Computed values

According to MACE-MPA-0 (machine-learned potential), anti-ThCr2Si2-type BiLa<sub>2</sub>O<sub>2</sub> has a volume of 23.6 Å³/atom. At the OFR2 level, Al2PAs in Pmn21 (+2.4% uniaxial strain along [010]) shows a mean electron effective mass of 0.33 m_e. According to PET-OMAD-S (machine-learned potential), ordered In<sub>0.1</sub>Ga<sub>0.1</sub>Al<sub>0.8</sub>As<sub>0.4</sub>P<sub>0.6</sub> in Pm (+0.75% (001) biaxial strain) has an energy relative to the unstrained cell of 1.242 meV/atom and a mean in-plane stress, positive in tension of 1.183 GPa. According to HISS, Sn<sub>2</sub>IrRhBa in P4/nmm (remark: doubtful: the k-mesh, or the interpolation on it, may be too coarse) has a density of states within about 0.2 eV of the Fermi level of 0.429 states/eV per atom.